DFT results

| Formula | Case | Theory | Remark | Result |
|---|---|---|---|---|
| gas-phase reaction Al(OtBu)3 + HF → AlF(OtBu)2 + tBuOH | - | r2SCAN-D4//PBE0-D3(BJ) | not checked against measurements | ΔH(298 K) of reaction -43.5 kJ mol⁻¹ |
| HfO2(-111) (monoclinic, fluorinated surface, 18.3 F/nm²) | ligand transfer F* + SiCl2(CH3)2 → Cl* + SiFCl(CH3)2, which hands Cl to a top Hf atom (originally bonded to 5 F and 3 O), 1.31 nm² surface cell | HSE06-D3(BJ)//r2SCAN+rVV10 | not checked against measurements; the starting site has a lower form; the surface is metastable, as it has a lower form | pre-reaction adsorption energy, negative for a bound state -0.70 eV; E(adsorbed products) − E(separated reactants) 0.52 eV |
| H atom elimination from AsH2(OH) upon gas-phase electron capture to leave the AsH(OH)⁻ anion | - | ωB97M-V//ωB97X-D3(BJ) | not checked against measurements | minimum energy thermochemically required for the reaction at 0 K 1.97 eV |
| wurtzite-type Al0.67Sc0.33N with boron substituted on 8.33% of the cation sites | (0001) film, +2% epitaxial strain, one Al28Sc16B4N48 SQS supercell, single-domain state | r²SCAN | the same calculation in r2SCAN+rVV10 missed its lab check | effective thin-film piezoelectric coefficient d33,f (substrate-clamped, along the surface normal) 17.00 pm/V |
| gaseous TiH3Cl | name: chlorotrihydridotitanium | ωB97M-V without VV10//ωB97X-D3(BJ) | - | μ 0.65 D |
| second intermediate in the aqueous cleavage of the Ge-O bond of Ge(OH)3-OSiH3 (a cluster model of SiGe's oxide) by NH3 | 3 further explicit waters, etchant at 1 mol/L, associative path; at this point: adduct | ωB97M-V/SMD//B3LYP-D4 | - | Wiberg bond index of the Ge–O bond to the leaving group 0.58; charge of the central Ge in Knizia's intrinsic atomic orbital scheme 1.66 e; IAO partial charge of the leaving oxygen atom -1.01 e; Ge–N Wiberg index for the newly created bond 0.45 |
| Sc,Ta co-doped antipolar orthorhombic Pbca HfO2 with 6.25% Sc and 6.25% Ta on the cation sites | σ = 0, single SQS configuration, Hf28Sc2Ta2O64 | LDA | not checked against measurements | pseudocubic lattice parameter, shortest axis 4.936 Å; intermediate pseudo-cubic cell parameter 4.992 Å; max(apc, bpc, cpc) 5.166 Å |
| amorphous InGaZnO_x (In/Ga/Zn molar ratio 1/3/6) | O atom (bonded to 1 Ga and 3 Zn; 3.95 Å from the defect) at interstitial H (charge +1; as a hydroxyl; nearest metals Zn at 2.4 Å, Zn at 2.5 Å, Zn at 2.7 Å, Ga at 2.9 Å and In at 2.9 Å) | r²SCAN | not checked against measurements; a learned potential made the glass; without the cell's charged background, about 0.2 eV higher per unit of positive charge; with the core hole its sign may differ | initial-state ΔBE(O 1s) vs. the O mean in the defect-free film 0.26 eV; O 1s binding energy shift in the initial-state approximation, relative to the same atom without the defect 0.07 eV |